Simulation summary

HSE06 gives Au2Cu3NiBi2 (Amm2) a D(E) averaged from about 0.2 eV below to about 0.2 eV above E<sub>F</sub> of 0.320 states/eV per atom.

rMS-RPBEl predicts that HfZr<sub>4</sub>CN<sub>4</sub> (R3m) has a D(E) averaged from about 0.2 eV below to about 0.2 eV above E<sub>F</sub> of 0.308 states/eV per atom.

PBEsol gives CaLiGe (P6<sub>3</sub>/mmc) (remark: doubtful) a D(E) averaged from about 0.2 eV below to about 0.2 eV above E<sub>F</sub> of 0.503 states/eV per atom.

BEEF-vdW predicts that V<sub>3</sub>W<sub>2</sub> (C2/m) has a D(E) averaged from about 0.2 eV below to about 0.2 eV above E<sub>F</sub> of 1.127 states/eV per atom.